DFT results

Calculations on Sr3C6Se2Cl2 in P-3m1 with r²SCAN+rVV10 yield a bulk modulus of 55 GPa.
Calculations on ZrMn2Fe4Ga6 in Immm with r2SCAN yield a formation energy of -0.27 eV per atom.
Calculations on the neodymium nickel antimonide NdNiSb in P63/mmc with PBE (remark: 4f moments left out) yield a net magnetic moment of 0.00 μB per atom.
Calculations on MgNiO2 in Fd-3m with r2SCAN yield a largest atomic moment of 1.65 μB, a magnetisation of 0.64 T and a lead of parallel spins over the best other order of 3 meV per magnetic atom.
Calculations on Ba2AcSbO6 in R-3 with HSE06 yield a volume of 16.6 Å³ per atom.
With r²SCAN+D4, we obtain for Hg2OI in P2/m a density of 8.50 g/cm³ and an energy above competing phases of 10 meV/atom.
With HSE06, we obtain for KLiTe in P63/mmc a theoretical band gap of 3.17 eV.
Calculations on intermetallic Sr2Pt in Fm-3m with r2SCAN yield a theoretical band gap of 0.00 eV.
With r2SCAN, we obtain for the potassium nickel tin arsenide K6Ni2Sn5As7 in P3m1 a volume of 28.7 Å³ per atom.
Calculations on Rb2TlGaF6 in Fm-3m with r2SCAN yield a volume of 18.3 Å³ per atom.
With r²SCAN+rVV10, we obtain for Cs2ZnBr4 (cesium tetrabromozincate) in Pnma a formation energy of -1.68 eV per atom.
With r2SCAN, we obtain for the potassium cobalt chromium oxide KCo3CrO8 in Cm a volume of 9.9 Å³ per atom.
Calculations on RbTaB2O6 in Cmcm with r2SCAN yield a formation energy of -2.71 eV per atom.
Calculations on Li4CoO2F3 in R-3m with r²SCAN+rVV10 yield a net magnetic moment of 0.00 μB per atom.
Calculations on Hf(TeO3)F2 in P-1 with r²SCAN+rVV10 yield a net magnetic moment of 0.00 μB per atom.
Calculations on LiCaBe2Si2 in P-3m1 with r2SCAN yield a bulk modulus of 69 GPa.
Calculations on the copper nickel cobalt oxide Cu2Ni2CoO5 in C2/m with r²SCAN+U yield a density of 6.62 g/cm³ and an energy above competing phases of 56 meV/atom.
With r²SCAN+U, we obtain for the lithium nickel fluoride LiNi2F5 in I41/amd a volume of 12.5 Å³ per atom.
Calculations on the cesium magnesium gold selenide CsMgAuSe2 in Cmme with r2SCAN yield a volume of 30.2 Å³ per atom.
Calculations on wurtzite beryllium oxide with DD-r²SCANH yield a theoretical band gap of 11.73 eV. Experimentally, it has a band gap of 10.5 eV (300 K, average over anisotropy).
Calculations on Cu4NbS4Cl in C2 with r²SCAN+rVV10 yield a density of 4.33 g/cm³ and an energy above competing phases of 1 meV/atom.
With PBE, we obtain for the strontium aluminum protactinium oxide Sr2AlPaO6 in I4/m a formation energy of -3.19 eV per atom.
Calculations on Rb2SeF6 in Fm-3m with HSE06 yield a theoretical least direct gap of 5.76 eV.
With r2SCAN, we obtain for intermetallic LuPdPb in P63mc a volume of 23.6 Å³ per atom.